Relaxed structures from a DFT study of these cases:
- a 2-atom Nb cluster on α-cristobalite SiO2(101) with 4.9 F per nm²
- a single Nb adatom on α-cristobalite SiO2(101) with 4.9 F per nm²
- a 3-atom Nb cluster on α-cristobalite SiO2(101) with 4.9 F per nm²
- a 4-atom Nb cluster on α-cristobalite SiO2(101) with 4.9 F per nm²
- a 5-atom Nb cluster on α-cristobalite SiO2(101) with 4.9 F per nm²
- a 6-atom Nb cluster on α-cristobalite SiO2(101) with 4.9 F per nm²

They can include metastable forms and reference structures, such as a clean host or a free molecule. Learned potentials proposed many of the starting structures, and made any amorphous part.

A slab (F8H8Nb5O56Si32, net moment 1 μB), relaxed in r2SCAN+rVV10 with the first 40 atoms held:
109
Lattice="12.8567 0 0 -2.0524 12.6918 0 0 0 26.7" pbc="T T F"
H 7.08 2.814 2
H 3.353 5.987 2
H -0.375 9.16 2
H 8.755 12.333 2
H 1.73 0.184 2.474
H 10.859 3.357 2.474
H 7.132 6.53 2.474
H 3.405 9.703 2.474
O 5.86 1.102 3.332
O 2.133 4.275 3.332
O 11.262 7.448 3.332
O 7.535 10.621 3.332
Si 6.589 2.542 3.355
Si 2.862 5.715 3.355
Si -0.866 8.888 3.355
Si 8.264 12.061 3.355
Si 2.254 0.294 3.843
O 9.267 0.518 3.774
Si 11.383 3.467 3.843
O 5.539 3.691 3.774
Si 7.656 6.64 3.843
O 1.812 6.864 3.774
Si 3.929 9.813 3.843
O 10.941 10.037 3.774
O 0 2.816 3.898
O 9.129 5.989 3.898
O 5.402 9.162 3.898
O 1.675 12.335 3.898
Si 5.232 0.017 4.345
O 2.383 1.84 4.29
Si 1.505 3.19 4.345
O 11.512 5.013 4.29
Si 10.634 6.363 4.345
O 7.785 8.186 4.29
Si 6.907 9.536 4.345
O 4.058 11.359 4.29
O 7.806 2.578 4.414
O 4.078 5.75 4.414
O 0.351 8.923 4.414
O 9.48 12.096 4.414
Si 9.104 1.719 4.847
Si 5.374 4.894 4.839
Si 1.646 8.062 4.848
Si 10.779 11.238 4.844
O 10.41 2.671 4.867
O 6.678 5.846 4.869
O 2.952 9.019 4.864
O -0.774 12.194 4.866
O 5.284 0.671 5.824
O 1.559 3.8 5.841
O 10.661 6.995 5.827
O 6.925 10.144 5.844
O 8.907 1.119 6.332
O 5.146 4.301 6.325
O 1.44 7.469 6.329
O 10.587 10.652 6.334
Si 4.726 0.365 7.3
Si 1 3.663 7.349
Si 6.379 9.881 7.338
O 1.909 11.643 7.257
O 9.405 5.34 7.403
Si 10.169 6.768 7.352
O 5.627 8.45 7.375
O 0.229 2.24 7.451
O 3.653 1.499 7.731
O 0.102 4.915 7.718
O 9.102 7.942 7.705
O 5.327 11.041 7.734
Si 9.511 1.29 7.823
O 7.306 3.824 7.762
Si 5.831 4.445 7.78
Si 2.026 7.654 7.822
Si -1.66 10.846 7.818
O 10.995 0.656 7.898
O 3.492 6.955 7.899
O -0.194 10.174 7.914
O 2.257 9.227 8.159
O -1.5 12.415 8.184
Si 12.494 1.041 8.339
O 9.629 2.832 8.257
Si 8.782 4.193 8.331
O 5.903 5.987 8.251
Si 4.999 7.313 8.321
Si 1.332 10.531 8.267
O 5.918 0.404 8.385
O 2.273 3.644 8.392
O 11.379 6.871 8.385
O 7.591 9.946 8.401
Si 3.563 2.744 8.725
O 8.535 0.491 8.83
O 4.907 3.601 8.812
Si 8.926 9.122 8.784
O 10.195 10.114 8.847
Si 5.178 12.248 8.792
O 0.998 7.055 8.895
Si -0.36 5.829 9.038
F 11.238 4.62 9.55
F 1.416 11.101 9.737
F 8.576 4.681 9.814
F 5.033 7.832 9.821
F 12.526 1.481 9.855
F 3.264 2.238 10.22
F 8.735 8.524 10.225
F 4.963 11.67 10.235
Nb 1.057 6.922 11.116
Nb 2.047 4.216 11.16
Nb -0.332 5.016 11.462
Nb 3.348 6.214 11.802
Nb 1.649 5.38 13.385

A slab (F8H8Nb5O56Si32, net moment 1 μB), relaxed in r2SCAN+rVV10 with the first 40 atoms held:
109
Lattice="12.8567 0 0 -2.0524 12.6918 0 0 0 26.7" pbc="T T F"
H 7.08 2.814 2
H 3.353 5.987 2
H -0.375 9.16 2
H 8.755 12.333 2
H 1.73 0.184 2.474
H 10.859 3.357 2.474
H 7.132 6.53 2.474
H 3.405 9.703 2.474
O 5.86 1.102 3.332
O 2.133 4.275 3.332
O 11.262 7.448 3.332
O 7.535 10.621 3.332
Si 6.589 2.542 3.355
Si 2.862 5.715 3.355
Si -0.866 8.888 3.355
Si 8.264 12.061 3.355
Si 2.254 0.294 3.843
O 9.267 0.518 3.774
Si 11.383 3.467 3.843
O 5.539 3.691 3.774
Si 7.656 6.64 3.843
O 1.812 6.864 3.774
Si 3.929 9.813 3.843
O 10.941 10.037 3.774
O 0 2.816 3.898
O 9.129 5.989 3.898
O 5.402 9.162 3.898
O 1.675 12.335 3.898
Si 5.232 0.017 4.345
O 2.383 1.84 4.29
Si 1.505 3.19 4.345
O 11.512 5.013 4.29
Si 10.634 6.363 4.345
O 7.785 8.186 4.29
Si 6.907 9.536 4.345
O 4.058 11.359 4.29
O 7.806 2.578 4.414
O 4.078 5.75 4.414
O 0.351 8.923 4.414
O 9.48 12.096 4.414
Si 9.102 1.722 4.839
Si 1.65 8.063 4.843
Si 10.78 11.238 4.849
O 10.407 2.673 4.869
Si 5.373 4.887 4.85
O 6.678 5.846 4.865
O 2.953 9.021 4.867
O -0.772 12.191 4.867
O 5.277 0.658 5.829
O 1.53 3.815 5.829
O 10.672 6.992 5.835
O 6.944 10.175 5.834
O 8.876 1.128 6.323
O 5.16 4.286 6.327
O 1.453 7.463 6.327
O 10.6 10.644 6.34
Si 4.702 0.436 7.319
O 9.422 5.257 7.331
Si 10.142 6.7 7.33
O 5.679 8.424 7.294
Si 6.415 9.855 7.321
O 1.926 11.674 7.324
O 0.299 2.154 7.432
Si 1.072 3.578 7.361
O 0.001 4.739 7.739
O 11.032 0.631 7.757
Si 9.561 1.271 7.779
O 3.717 1.596 7.761
O 7.278 3.772 7.814
Si 5.786 4.415 7.812
Si 2.087 7.632 7.804
O 9.076 7.839 7.751
Si -1.659 10.803 7.836
O 5.348 10.985 7.781
O 3.553 6.965 7.874
O -0.175 10.163 7.925
O 9.669 2.809 8.25
O 5.969 5.983 8.21
O 2.249 9.2 8.175
Si 12.501 1.008 8.34
Si 8.766 4.141 8.287
Si 5.07 7.305 8.282
Si 1.348 10.525 8.279
O -1.549 12.342 8.286
O 5.957 0.4 8.371
O 2.319 3.696 8.354
O 11.356 6.767 8.391
O 7.625 9.907 8.384
Si 5.228 12.262 8.735
O 8.608 0.452 8.806
Si -0.179 5.934 8.798
Si 8.928 9.053 8.8
O 10.233 9.988 8.838
O 4.862 3.67 8.886
O 1.1 6.912 8.852
Si 3.378 2.612 9.044
F 1.984 1.546 9.605
F 5.114 7.884 9.75
F 12.258 1.492 9.822
F 8.747 4.697 9.762
F 1.468 11.04 9.779
F -0.38 5.355 10.245
F 8.71 8.485 10.247
F 4.94 11.779 10.244
Nb 4.804 2.964 11.111
Nb 5.204 0.455 11.231
Nb 2.745 1.895 11.653
Nb 1.329 12.427 12.734
Nb 4.831 1.531 13.492

A slab (F8H8Nb5O56Si32, net moment 1 μB), relaxed in r2SCAN+rVV10 with the first 40 atoms held:
109
Lattice="12.8567 0 0 -2.0524 12.6918 0 0 0 26.7" pbc="T T F"
H 7.08 2.814 2
H 3.353 5.987 2
H -0.375 9.16 2
H 8.755 12.333 2
H 1.73 0.184 2.474
H 10.859 3.357 2.474
H 7.132 6.53 2.474
H 3.405 9.703 2.474
O 5.86 1.102 3.332
O 2.133 4.275 3.332
O 11.262 7.448 3.332
O 7.535 10.621 3.332
Si 6.589 2.542 3.355
Si 2.862 5.715 3.355
Si -0.866 8.888 3.355
Si 8.264 12.061 3.355
Si 2.254 0.294 3.843
O 9.267 0.518 3.774
Si 11.383 3.467 3.843
O 5.539 3.691 3.774
Si 7.656 6.64 3.843
O 1.812 6.864 3.774
Si 3.929 9.813 3.843
O 10.941 10.037 3.774
O 0 2.816 3.898
O 9.129 5.989 3.898
O 5.402 9.162 3.898
O 1.675 12.335 3.898
Si 5.232 0.017 4.345
O 2.383 1.84 4.29
Si 1.505 3.19 4.345
O 11.512 5.013 4.29
Si 10.634 6.363 4.345
O 7.785 8.186 4.29
Si 6.907 9.536 4.345
O 4.058 11.359 4.29
O 7.806 2.578 4.414
O 4.078 5.75 4.414
O 0.351 8.923 4.414
O 9.48 12.096 4.414
Si 5.373 4.889 4.845
Si 1.648 8.066 4.833
Si 10.779 11.241 4.844
Si 9.102 1.72 4.853
O 10.411 2.668 4.866
O 6.672 5.852 4.862
O 2.953 9.02 4.868
O -0.772 12.191 4.867
O 5.271 0.656 5.83
O 1.57 3.829 5.824
O 6.953 10.171 5.835
O 10.664 6.947 5.851
O 8.909 1.108 6.333
O 5.132 4.293 6.319
O 1.437 7.472 6.318
O 10.594 10.672 6.348
Si 4.717 0.397 7.317
Si 1.031 3.641 7.331
O 5.684 8.421 7.287
Si 6.384 9.871 7.311
O 1.882 11.675 7.307
O 0.254 2.219 7.38
Si 10.185 6.707 7.381
O 9.284 5.382 7.483
O 7.349 3.792 7.65
O 0.052 4.843 7.717
O 9.2 7.96 7.75
O 5.297 10.981 7.733
Si 9.478 1.283 7.837
O 3.684 1.552 7.75
Si 5.886 4.41 7.754
Si 2.093 7.676 7.764
Si -1.654 10.886 7.83
O 10.991 0.689 7.902
O 3.546 6.983 7.853
O -0.204 10.188 7.948
O 5.958 5.976 8.189
O 2.245 9.234 8.161
O -1.501 12.445 8.215
Si 12.491 1.077 8.315
O 9.52 2.788 8.347
Si 5.074 7.296 8.258
Si 1.324 10.546 8.3
O 5.932 0.387 8.381
O 2.278 3.658 8.372
O 11.435 6.781 8.394
O 7.582 9.917 8.403
Si 8.742 4.218 8.508
O 8.557 0.388 8.821
Si 3.571 2.789 8.78
O 4.919 3.653 8.819
Si 8.954 9.164 8.753
Si 5.167 12.202 8.783
O 1.144 6.963 8.871
O 10.182 10.183 8.871
Si -0.201 5.852 9.017
F 10.133 4.646 9.618
F 5.087 7.855 9.74
F 12.536 1.595 9.812
F 7.885 4.587 9.839
F 1.427 11.065 9.785
F 3.315 2.242 10.237
F 8.77 8.57 10.248
F 4.939 11.617 10.224
Nb 1.612 6.844 11.004
Nb 0.286 4.965 11.351
Nb 10.749 5.381 11.492
Nb 10.149 7.603 11.93
Nb -0.505 7.508 12.193

A slab (F8H8Nb5O56Si32, net moment 1 μB), relaxed in r2SCAN+rVV10 with the first 40 atoms held:
109
Lattice="12.8567 0 0 -2.0524 12.6918 0 0 0 26.7" pbc="T T F"
H 7.08 2.814 2
H 3.353 5.987 2
H -0.375 9.16 2
H 8.755 12.333 2
H 1.73 0.184 2.474
H 10.859 3.357 2.474
H 7.132 6.53 2.474
H 3.405 9.703 2.474
O 5.86 1.102 3.332
O 2.133 4.275 3.332
O 11.262 7.448 3.332
O 7.535 10.621 3.332
Si 6.589 2.542 3.355
Si 2.862 5.715 3.355
Si -0.866 8.888 3.355
Si 8.264 12.061 3.355
Si 2.254 0.294 3.843
O 9.267 0.518 3.774
Si 11.383 3.467 3.843
O 5.539 3.691 3.774
Si 7.656 6.64 3.843
O 1.812 6.864 3.774
Si 3.929 9.813 3.843
O 10.941 10.037 3.774
O 0 2.816 3.898
O 9.129 5.989 3.898
O 5.402 9.162 3.898
O 1.675 12.335 3.898
Si 5.232 0.017 4.345
O 2.383 1.84 4.29
Si 1.505 3.19 4.345
O 11.512 5.013 4.29
Si 10.634 6.363 4.345
O 7.785 8.186 4.29
Si 6.907 9.536 4.345
O 4.058 11.359 4.29
O 7.806 2.578 4.414
O 4.078 5.75 4.414
O 0.351 8.923 4.414
O 9.48 12.096 4.414
Si 9.104 1.719 4.848
Si 5.373 4.892 4.844
Si 1.646 8.06 4.847
Si 10.78 11.242 4.837
O 10.408 2.672 4.866
O 6.679 5.847 4.865
O 2.951 9.019 4.865
O -0.771 12.192 4.867
O 5.266 0.64 5.836
O 1.542 3.822 5.828
O 10.687 6.983 5.833
O 6.949 10.157 5.844
O 8.907 1.121 6.334
O 5.153 4.304 6.328
O 1.423 7.458 6.321
O 10.58 10.663 6.33
Si 4.724 0.395 7.332
Si 1 3.654 7.342
Si 10.181 6.745 7.344
O 5.626 8.45 7.306
Si 6.365 9.88 7.32
O 0.239 2.217 7.404
O 9.41 5.33 7.41
O 1.924 11.655 7.373
O 3.684 1.552 7.735
O 0.037 4.864 7.718
O 9.104 7.927 7.673
O 5.326 11.038 7.732
Si 9.514 1.285 7.825
O 7.291 3.823 7.785
Si 5.814 4.454 7.796
O 3.517 6.946 7.848
Si 2.033 7.601 7.807
Si -1.656 10.864 7.805
O 11.001 0.658 7.889
O -0.201 10.177 7.901
O 5.934 6.01 8.227
O 2.219 9.177 8.176
O -1.505 12.416 8.211
Si 12.498 1.057 8.329
O 9.609 2.823 8.274
Si 8.769 4.188 8.344
Si 5.014 7.323 8.28
Si 1.323 10.495 8.302
O 5.95 0.434 8.383
O 2.257 3.647 8.367
O 11.374 6.893 8.416
O 7.56 9.898 8.424
Si 8.928 9.121 8.72
O 8.562 0.461 8.835
Si 3.531 2.772 8.784
O 4.865 3.671 8.838
O 10.189 10.108 8.819
Si 5.185 12.25 8.791
O 1.097 6.876 8.883
Si -0.35 5.788 9.053
F 11.178 4.615 9.513
F 12.517 1.529 9.833
F 8.563 4.705 9.818
F 5.025 7.887 9.754
F 1.359 10.998 9.813
F 3.307 2.182 10.223
F 8.877 8.469 10.19
F 4.958 11.659 10.227
Nb 11.098 7.682 11.013
Nb 1.045 6.919 11.155
Nb -0.697 5.361 11.515
Nb 0.09 9.178 11.654
Nb -0.64 7.446 13.273

A slab (F8H8Nb5O56Si32, net moment 1 μB), relaxed in r2SCAN+rVV10 with the first 40 atoms held:
109
Lattice="12.8567 0 0 -2.0524 12.6918 0 0 0 26.7" pbc="T T F"
H 7.08 2.814 2
H 3.353 5.987 2
H -0.375 9.16 2
H 8.755 12.333 2
H 1.73 0.184 2.474
H 10.859 3.357 2.474
H 7.132 6.53 2.474
H 3.405 9.703 2.474
O 5.86 1.102 3.332
O 2.133 4.275 3.332
O 11.262 7.448 3.332
O 7.535 10.621 3.332
Si 6.589 2.542 3.355
Si 2.862 5.715 3.355
Si -0.866 8.888 3.355
Si 8.264 12.061 3.355
Si 2.254 0.294 3.843
O 9.267 0.518 3.774
Si 11.383 3.467 3.843
O 5.539 3.691 3.774
Si 7.656 6.64 3.843
O 1.812 6.864 3.774
Si 3.929 9.813 3.843
O 10.941 10.037 3.774
O 0 2.816 3.898
O 9.129 5.989 3.898
O 5.402 9.162 3.898
O 1.675 12.335 3.898
Si 5.232 0.017 4.345
O 2.383 1.84 4.29
Si 1.505 3.19 4.345
O 11.512 5.013 4.29
Si 10.634 6.363 4.345
O 7.785 8.186 4.29
Si 6.907 9.536 4.345
O 4.058 11.359 4.29
O 7.806 2.578 4.414
O 4.078 5.75 4.414
O 0.351 8.923 4.414
O 9.48 12.096 4.414
Si 9.102 1.718 4.845
Si 1.65 8.076 4.84
Si 10.777 11.232 4.844
O 10.406 2.675 4.866
Si 5.376 4.893 4.85
O 6.681 5.848 4.867
O 2.967 9.005 4.862
O -0.781 12.194 4.865
O 5.3 0.633 5.832
O 1.544 3.821 5.839
O 10.666 6.986 5.836
O 6.941 10.154 5.84
O 8.902 1.122 6.329
O 1.414 7.528 6.335
O 10.569 10.595 6.317
O 5.18 4.333 6.352
O 0.225 2.053 7.219
O 2.014 11.464 7.226
Si 4.729 0.228 7.294
Si 0.995 3.466 7.314
Si 10.167 6.698 7.338
O 9.406 5.276 7.359
O 5.863 8.39 7.442
Si 6.496 9.876 7.361
O 3.66 1.386 7.69
O 3.588 7.011 7.699
Si -1.54 10.76 7.744
Si 9.514 1.263 7.819
O -0.062 4.586 7.805
Si 2.098 7.647 7.786
O 9.152 7.861 7.805
O -0.091 10.086 7.774
O 5.406 10.963 7.828
O 10.979 0.591 7.883
O 7.262 3.81 7.903
Si 5.766 4.412 7.857
O -1.503 12.322 8.136
Si 12.505 0.947 8.237
O 9.657 2.815 8.244
Si 8.775 4.154 8.328
Si 5.037 7.32 8.31
O 7.781 10.008 8.339
O 5.943 0.346 8.372
O 2.197 3.428 8.392
O 5.851 5.94 8.397
O 11.422 6.73 8.358
O 2.253 9.134 8.397
Si 1.336 10.648 8.557
O 8.537 0.49 8.833
Si 3.516 2.575 8.755
O 4.803 3.54 8.81
Si -0.15 5.861 8.778
O 1.21 6.708 8.766
Si 9.026 9.109 8.812
Si 5.195 12.219 8.822
O 10.403 9.972 8.875
F 12.601 1.527 9.698
F 8.815 4.705 9.8
F 4.84 7.943 9.763
F 3.343 1.933 10.191
F -0.333 5.407 10.282
F 8.777 8.601 10.275
F 5.034 11.686 10.293
Nb 2.422 9.358 10.727
Nb -0.487 9.802 10.666
Nb 1.284 11.622 10.9
Nb 0.738 7.868 11.655
Nb 0.817 10.196 12.864
F 1.134 12.281 12.973

A slab (F8H8Nb5O56Si32, net moment 1 μB), relaxed in PBEsol with the first 40 atoms held:
109
Lattice="12.8567 0 0 -2.0524 12.6918 0 0 0 26.7" pbc="T T F"
H 7.08 2.814 2
H 3.353 5.987 2
H -0.375 9.16 2
H 8.755 12.333 2
H 1.73 0.184 2.474
H 10.859 3.357 2.474
H 7.132 6.53 2.474
H 3.405 9.703 2.474
O 5.86 1.102 3.332
O 2.133 4.275 3.332
O 11.262 7.448 3.332
O 7.535 10.621 3.332
Si 6.589 2.542 3.355
Si 2.862 5.715 3.355
Si -0.866 8.888 3.355
Si 8.264 12.061 3.355
Si 2.254 0.294 3.843
O 9.267 0.518 3.774
Si 11.383 3.467 3.843
O 5.539 3.691 3.774
Si 7.656 6.64 3.843
O 1.812 6.864 3.774
Si 3.929 9.813 3.843
O 10.941 10.037 3.774
O 0 2.816 3.898
O 9.129 5.989 3.898
O 5.402 9.162 3.898
O 1.675 12.335 3.898
Si 5.232 0.017 4.345
O 2.383 1.84 4.29
Si 1.505 3.19 4.345
O 11.512 5.013 4.29
Si 10.634 6.363 4.345
O 7.785 8.186 4.29
Si 6.907 9.536 4.345
O 4.058 11.359 4.29
O 7.806 2.578 4.414
O 4.078 5.75 4.414
O 0.351 8.923 4.414
O 9.48 12.096 4.414
Si 10.784 11.241 4.85
Si 9.106 1.718 4.859
O 10.414 2.674 4.883
Si 5.376 4.891 4.856
O 6.685 5.849 4.882
Si 1.649 8.059 4.861
O 2.958 9.019 4.881
O -0.765 12.195 4.884
O 5.273 0.644 5.843
O 1.535 3.813 5.842
O 10.687 6.976 5.845
O 6.948 10.145 5.858
O 5.152 4.308 6.35
O 8.904 1.121 6.354
O 1.426 7.471 6.352
O 10.584 10.664 6.353
Si 4.728 0.394 7.345
Si 6.373 9.879 7.348
Si 1.003 3.661 7.37
O 9.401 5.335 7.45
Si 10.182 6.749 7.367
O 5.626 8.447 7.358
O 1.925 11.652 7.373
O 0.223 2.232 7.456
O 3.678 1.553 7.749
O 0.052 4.892 7.747
O 9.104 7.941 7.686
O 7.296 3.81 7.815
Si 5.817 4.453 7.825
Si 2.035 7.621 7.848
Si -1.646 10.872 7.834
O 5.329 11.045 7.754
O 11 0.64 7.918
Si 9.515 1.287 7.852
O 3.513 6.939 7.897
O -0.192 10.172 7.942
O 2.244 9.195 8.228
O -1.485 12.428 8.244
O 9.63 2.826 8.309
O 5.944 6.008 8.277
Si 5.013 7.321 8.341
Si 1.333 10.514 8.349
O 5.949 0.444 8.412
Si 12.493 1.057 8.38
O 2.264 3.66 8.399
Si 8.771 4.187 8.393
O 11.374 6.909 8.448
O 7.569 9.915 8.46
Si 3.535 2.766 8.815
Si 8.939 9.127 8.754
Si 5.185 12.253 8.826
O 8.564 0.473 8.88
O 4.875 3.665 8.881
O 1.091 6.91 8.945
O 10.201 10.122 8.867
Si -0.353 5.801 9.094
F 11.184 4.605 9.561
F 5.022 7.87 9.829
F 1.387 11.058 9.849
F 12.501 1.502 9.9
F 8.554 4.686 9.88
F 8.883 8.466 10.231
F 3.304 2.175 10.262
F 4.955 11.664 10.271
Nb 11.105 7.688 11.08
Nb 1.019 6.936 11.191
Nb -0.746 5.397 11.549
Nb 0.081 9.165 11.787
Nb -0.643 7.423 13.341

A slab (F8H8Nb5O56Si32, net moment 1 μB), relaxed in rev-vdW-DF2 with the first 40 atoms held:
109
Lattice="12.8567 0 0 -2.0524 12.6918 0 0 0 26.7" pbc="T T F"
H 7.08 2.814 2
H 3.353 5.987 2
H -0.375 9.16 2
H 8.755 12.333 2
H 1.73 0.184 2.474
H 10.859 3.357 2.474
H 7.132 6.53 2.474
H 3.405 9.703 2.474
O 5.86 1.102 3.332
O 2.133 4.275 3.332
O 11.262 7.448 3.332
O 7.535 10.621 3.332
Si 6.589 2.542 3.355
Si 2.862 5.715 3.355
Si -0.866 8.888 3.355
Si 8.264 12.061 3.355
Si 2.254 0.294 3.843
O 9.267 0.518 3.774
Si 11.383 3.467 3.843
O 5.539 3.691 3.774
Si 7.656 6.64 3.843
O 1.812 6.864 3.774
Si 3.929 9.813 3.843
O 10.941 10.037 3.774
O 0 2.816 3.898
O 9.129 5.989 3.898
O 5.402 9.162 3.898
O 1.675 12.335 3.898
Si 5.232 0.017 4.345
O 2.383 1.84 4.29
Si 1.505 3.19 4.345
O 11.512 5.013 4.29
Si 10.634 6.363 4.345
O 7.785 8.186 4.29
Si 6.907 9.536 4.345
O 4.058 11.359 4.29
O 7.806 2.578 4.414
O 4.078 5.75 4.414
O 0.351 8.923 4.414
O 9.48 12.096 4.414
Si 9.104 1.715 4.867
O 10.415 2.672 4.893
Si 5.374 4.888 4.862
O 6.686 5.847 4.892
Si 1.647 8.057 4.867
O 2.96 9.018 4.891
Si 10.782 11.238 4.857
O -0.764 12.194 4.893
O 5.276 0.663 5.84
O 1.544 3.823 5.841
O 10.686 6.988 5.845
O 6.949 10.16 5.856
O 8.894 1.099 6.355
O 5.133 4.291 6.351
O 1.415 7.454 6.353
O 10.575 10.646 6.356
Si 4.709 0.393 7.334
O 5.627 8.428 7.322
Si 6.357 9.874 7.339
O 1.911 11.641 7.325
O 0.214 2.217 7.426
Si 0.99 3.657 7.362
O 9.399 5.311 7.419
Si 10.168 6.74 7.363
O 3.646 1.544 7.745
O 0.032 4.887 7.734
O 9.074 7.921 7.693
O 5.293 11.026 7.748
O 7.287 3.774 7.799
Si 5.809 4.428 7.826
Si 2.036 7.605 7.847
Si -1.649 10.847 7.84
O 10.998 0.61 7.921
Si 9.508 1.258 7.857
O 3.514 6.912 7.891
O -0.192 10.14 7.943
O 2.26 9.186 8.213
O -1.478 12.409 8.242
O 9.626 2.803 8.309
O 5.953 5.989 8.271
Si 5.02 7.306 8.321
Si 1.34 10.505 8.321
O 5.92 0.432 8.418
Si 12.496 1.043 8.366
O 2.24 3.655 8.413
Si 8.764 4.167 8.371
O 11.353 6.895 8.457
O 7.548 9.911 8.463
Si 3.511 2.753 8.823
Si 8.915 9.113 8.763
Si 5.156 12.234 8.829
O 8.547 0.444 8.882
O 4.86 3.647 8.887
O 10.191 10.098 8.873
O 1.086 6.913 8.952
Si -0.364 5.792 9.094
F 11.179 4.571 9.568
F 5.035 7.882 9.806
F 1.406 11.07 9.818
F 12.513 1.515 9.884
F 8.539 4.695 9.854
F 8.849 8.45 10.244
F 3.279 2.148 10.27
F 4.924 11.632 10.275
Nb 1.035 6.913 11.22
Nb 11.092 7.654 11.183
Nb -0.724 5.343 11.567
Nb 0.086 9.143 11.878
Nb -0.604 7.351 13.422

A slab (F8H8Nb6O56Si32), relaxed in r2SCAN+rVV10 with the first 40 atoms held:
110
Lattice="12.8567 0 0 -2.0524 12.6918 0 0 0 26.7" pbc="T T F"
H 7.08 2.814 2
H 3.353 5.987 2
H -0.375 9.16 2
H 8.755 12.333 2
H 1.73 0.184 2.474
H 10.859 3.357 2.474
H 7.132 6.53 2.474
H 3.405 9.703 2.474
O 5.86 1.102 3.332
O 2.133 4.275 3.332
O 11.262 7.448 3.332
O 7.535 10.621 3.332
Si 6.589 2.542 3.355
Si 2.862 5.715 3.355
Si -0.866 8.888 3.355
Si 8.264 12.061 3.355
Si 2.254 0.294 3.843
O 9.267 0.518 3.774
Si 11.383 3.467 3.843
O 5.539 3.691 3.774
Si 7.656 6.64 3.843
O 1.812 6.864 3.774
Si 3.929 9.813 3.843
O 10.941 10.037 3.774
O 0 2.816 3.898
O 9.129 5.989 3.898
O 5.402 9.162 3.898
O 1.675 12.335 3.898
Si 5.232 0.017 4.345
O 2.383 1.84 4.29
Si 1.505 3.19 4.345
O 11.512 5.013 4.29
Si 10.634 6.363 4.345
O 7.785 8.186 4.29
Si 6.907 9.536 4.345
O 4.058 11.359 4.29
O 7.806 2.578 4.414
O 4.078 5.75 4.414
O 0.351 8.923 4.414
O 9.48 12.096 4.414
Si 5.378 4.893 4.841
Si 1.65 8.065 4.847
Si 10.775 11.24 4.841
Si 9.1 1.714 4.852
O 10.406 2.672 4.863
O 6.68 5.849 4.866
O 2.954 9.018 4.867
O -0.775 12.19 4.868
O 5.249 0.64 5.827
O 1.548 3.809 5.843
O 10.673 7.01 5.829
O 6.962 10.171 5.83
O 8.882 1.119 6.33
O 5.185 4.311 6.333
O 1.466 7.459 6.333
O 10.543 10.652 6.327
Si 4.759 0.398 7.345
O 0.259 2.095 7.329
Si 0.996 3.529 7.332
O 9.365 5.293 7.283
Si 10.121 6.713 7.311
O 5.599 8.558 7.337
Si 6.359 9.997 7.315
O 1.904 11.682 7.406
O 3.707 1.587 7.705
O -0.059 4.681 7.739
O 9.066 7.858 7.75
O 5.415 11.208 7.707
O 10.978 0.611 7.841
Si 9.492 1.275 7.82
Si 5.805 4.501 7.813
Si 2.045 7.632 7.833
O -0.198 10.146 7.807
Si -1.664 10.801 7.797
O 7.264 3.828 7.914
O 3.532 7.007 7.95
O 9.702 2.854 8.168
O 5.953 6.07 8.186
Si 12.47 0.982 8.294
Si 8.793 4.166 8.282
Si 5.05 7.397 8.295
O 2.141 9.176 8.262
Si 1.284 10.532 8.333
O -1.536 12.344 8.251
O 5.972 0.489 8.374
O 2.194 3.574 8.421
O 11.326 6.741 8.382
O 7.59 9.935 8.395
Si 3.543 2.768 8.776
O 4.804 3.769 8.843
Si -0.226 5.888 8.793
O 1.076 6.827 8.837
Si 8.914 9.094 8.757
O 10.226 10.007 8.825
O 8.553 0.595 8.913
Si 5.025 12.127 9.069
F 3.71 10.912 9.531
F 12.469 1.541 9.769
F 8.873 4.73 9.752
F 5.17 7.928 9.791
F 1.112 11.02 9.826
F 3.429 2.153 10.23
F -0.442 5.311 10.236
F 8.625 8.577 10.233
Nb 8.392 0.029 11.123
Nb 6.57 10.31 11.076
Nb 6.141 0.745 11.66
Nb 4.273 10.999 11.694
Nb 6.465 10.926 13.531
Nb 5.072 12.665 13.859
